At the r2SCAN meta-GGA level, Ca4AsNSe [I4mm] (remark: signs depend on the cell's orientation) shows a second-harmonic coefficient (d31) of -3.26 pm/V and a second-harmonic coefficient (d33) of 0.50 pm/V.